We ran r2SCAN on PtAg3 (space group Pm-3m) (biaxially strained by +2% in the (111) plane, cell otherwise fixed) and found that its average nearest-neighbor distance is 2.884 Å, its shortest Pt–neighbor distance in the first coordination shell is 2.884 Å and its maximum distance from Pt to its first-shell neighbors is 2.922 Å. We ran r2SCAN on PbSi2Ge2 (space group Cm) (at the lattice parameters of SnSi2Ge2) and found that its average nearest-neighbor distance is 2.425 Å and its average of the 4 shortest interatomic distances from the Pb site is 2.641 Å. When ZrIr2 (space group Cmmm) (at the lattice parameters of TiIr2) is calculated with r2SCAN, the average nearest-neighbor distance is 2.673 Å and the average of the 12 shortest interatomic distances from the Zr site is 2.760 Å. When CsKWO2F4 (space group Cm) (+3% biaxial strain in the (001) plane, other dimensions held) is calculated with r2SCAN, the average nearest-neighbor distance is 2.110 Å, the shortest O–neighbor distance in the first coordination shell is 1.785 Å and the maximum distance from O to its first-shell neighbors is 1.801 Å. We ran HSE06 on CdSe (space group P42/mnm) (+2.4% shear, axes [110] and [001]) and found that its average nearest-neighbor distance is 2.633 Å, its shortest Se–neighbor distance in the first coordination shell is 2.631 Å and its maximum distance from Se to its first-shell neighbors is 2.695 Å. We ran r2SCAN on Cd4LaY (space group F-43m) (on the lattice of Mg4LaY) and found that its average nearest-neighbor distance is 3.239 Å and its average of the 6 shortest interatomic distances from the Cd site is 3.065 Å. We ran r2SCAN on Nb4ZnGeC2 (space group P-6m2) (at the lattice parameters of Nb4AlGeC2) and found that its average nearest-neighbor distance is 2.336 Å and its average of the 12 shortest interatomic distances from the Zn site is 3.024 Å. We ran r2SCAN on tetra-auricupride (AuCu) (-2.4% [001] uniaxial strain, lateral dimensions fixed) and found that its average nearest-neighbor distance is 2.679 Å and its shortest Cu–neighbor distance in the first coordination shell is 2.679 Å. When HfTiZnCu (space group P4mm) (at the lattice parameters of HfTiAuCu) is calculated with r2SCAN, the average nearest-neighbor distance is 2.731 Å and the average of the 14 shortest interatomic distances from the Zn site is 2.932 Å. We ran r2SCAN on Ca2AlSi (space group Amm2) (on the lattice of Ca2GaSi) and found that its average nearest-neighbor distance is 2.822 Å and its average of the 2 shortest interatomic distances from the Al site is 2.512 Å. When V2Ni3 (space group I4/mmm) (on the lattice of V2Pd3) is calculated with r2SCAN, the average nearest-neighbor distance is 2.676 Å and the average of the 12 shortest interatomic distances from the Ni site is 2.717 Å. We ran r2SCAN on GeSn2SiO8 (space group Cmm2) (at the lattice parameters of HfSn2SiO8) and found that its average nearest-neighbor distance is 1.912 Å and its average of the 6 shortest interatomic distances from the Ge site is 1.962 Å. When GeSi3 (space group R-3) (+1% biaxial strain in the (0001) plane, other dimensions held) is calculated with r2SCAN, the average nearest-neighbor distance is 2.351 Å, the shortest Si–neighbor distance in the first coordination shell is 2.323 Å and the maximum distance from Si to its first-shell neighbors is 2.468 Å. We ran rVV10 on SrBi2O4 (space group R-3m) (+4.5% [11-20] uniaxial strain, lateral dimensions fixed) and found that its average nearest-neighbor distance is 2.213 Å, its shortest Sr–neighbor distance in the first coordination shell is 2.586 Å and its maximum distance from Sr to its first-shell neighbors is 2.627 Å. When Sr2AlNbO6 (space group I4/m) (+2.4% [110] uniaxial strain, lateral dimensions fixed) is calculated with PBEsol, the average nearest-neighbor distance is 2.086 Å, the shortest Al–neighbor distance in the first coordination shell is 1.904 Å and the maximum distance from Al to its first-shell neighbors is 1.971 Å. We ran r2SCAN on Zr2CTe (space group P63/mmc) (at the lattice parameters of Zr2BTe) and found that its average nearest-neighbor distance is 2.570 Å and its average of the 6 shortest interatomic distances from the C site is 2.416 Å. When CuAsS (space group Pmn21) (on the lattice of NiAsS) is calculated with r2SCAN, the average nearest-neighbor distance is 2.236 Å and the average of the 6 shortest interatomic distances from the Cu site is 2.375 Å. We ran r2SCAN on monoclinic Ga2S3 (remark: doubtful: two programs disagree under PBEsol) and found that its average nearest-neighbor distance is 2.247 Å. We ran r2SCAN on Y3SbTe2 (space group P-3m1) (on the lattice of In3SbTe2) and found that its average nearest-neighbor distance is 3.065 Å and its average of the 6 shortest interatomic distances from the Y site is 3.087 Å. When TaCrC (space group P3m1) is calculated with r2SCAN (remark: doubtful: the cells may be in different spin or electronic states, so their differences needn't come from the stated change), the average nearest-neighbor distance is 2.044 Å. When tau-MnAl (space group P4/mmm) (+1% uniaxial strain along [100], other dimensions held) is calculated with r2SCAN, the average nearest-neighbor distance is 2.656 Å, the shortest Mn–neighbor distance in the first coordination shell is 2.656 Å and the maximum distance from Mn to its first-shell neighbors is 2.742 Å. We ran r2SCAN on ZrScRh10 (space group C2/m) (-2.25% [100] uniaxial strain, lateral dimensions fixed) and found that its average nearest-neighbor distance is 2.668 Å, its shortest Zr–neighbor distance in the first coordination shell is 2.697 Å and its maximum distance from Zr to its first-shell neighbors is 2.800 Å. We ran HSE06 on Ruddlesden-Popper Ba2ZrO4 (space group I4/mmm) (+2.25% shear strain between [110] and [001]) and found that its average nearest-neighbor distance is 2.249 Å and its maximum distance from Ba to its first-shell neighbors is 2.990 Å. When Ga4AlSb5 (space group Imm2) (+2.25% shear, axes [001] and [010]) is calculated with r2SCAN, the average nearest-neighbor distance is 2.647 Å, the shortest Sb–neighbor distance in the first coordination shell is 2.642 Å and the maximum distance from Sb to its first-shell neighbors is 2.686 Å. When FeAs2O (space group Pmc21) (-3.6% [100] uniaxial strain, lateral dimensions fixed) is calculated with r²SCAN+D3(BJ), the average nearest-neighbor distance is 2.009 Å, the shortest O–neighbor distance in the first coordination shell is 1.865 Å and the maximum distance from O to its first-shell neighbors is 1.902 Å. When Sn5SSe2Te2 (space group R3m) (at the lattice parameters of Ge5SSe2Te2) is calculated with PBEsol, the average nearest-neighbor distance is 2.824 Å and the average of the 6 shortest interatomic distances from the Sn site is 2.848 Å. We ran r2SCAN on Ba4ZnIn (space group P4/mmm) (at the lattice parameters of Sr4ZnIn) and found that its average nearest-neighbor distance is 3.433 Å and its average Ba-site bond length (first coordination sphere) is 3.825 Å. When 2H-SnS2 (+0.75% shear, axes [0001] and [11-20]) is calculated with HSE06+D3, the average nearest-neighbor distance is 2.556 Å, the shortest Sn–neighbor distance in the first coordination shell is 2.556 Å and the maximum distance from Sn to its first-shell neighbors is 2.558 Å. When K2FeGeTe4 (space group I-42m) (+1% uniaxial strain along [001], other dimensions held) is calculated with r2SCAN, the average nearest-neighbor distance is 2.882 Å, the shortest Ge–neighbor distance in the first coordination shell is 2.659 Å and the maximum distance from Ge to its first-shell neighbors is 2.659 Å. When KN3 (space group P4/mmm) (at the lattice parameters of RbN3) is calculated with r2SCAN, the average nearest-neighbor distance is 1.661 Å and the average of the 8 shortest interatomic distances from the K site is 3.092 Å. When perovskite KTaO3 (+3.6% shear, axes [001] and [110]) is calculated with r2SCAN, the average nearest-neighbor distance is 2.153 Å, the shortest O–neighbor distance in the first coordination shell is 1.995 Å and the maximum distance from O to its first-shell neighbors is 1.995 Å. When BaCaN4 (space group C2) (biaxially strained by -3% in the (001) plane, cell otherwise fixed) is calculated with r2SCAN, the average nearest-neighbor distance is 1.631 Å, the shortest Ca–neighbor distance in the first coordination shell is 2.310 Å and the maximum distance from Ca to its first-shell neighbors is 2.739 Å.